[PW6B95-D3(BJ)//ωB97X-D3(BJ)] the gas-phase ligand exchange TaCl5 + GeH4 → TaHCl4 + GeH3Cl (remark: not checked against measurements): activation enthalpy at 298 K (from separated reactants, singlet path) = 83.0 kJ/mol
[r2SCAN] beta-gallium sesquioxide [C2/m], K incorporated on the Ga sublattice, Ga sublattice position coordinated by 6 O atoms, mean separation 2.00 Å, total spin magnetization 0 μB (charge state 0), 1 μB (charge state -1) (remark: one charge is never the lowest (negative U); the host also self-traps holes; from an extrapolated curve; such barriers missed their lab check, and real ones can be far lower): classical capture barrier from the configuration-coordinate curves (hole capture at charge -1) = 0.42 eV